First-principles data

AgAuI2 (space group #12) by r2SCAN → mean distance from the Ag site to its 2 nearest neighbours 2.724 Å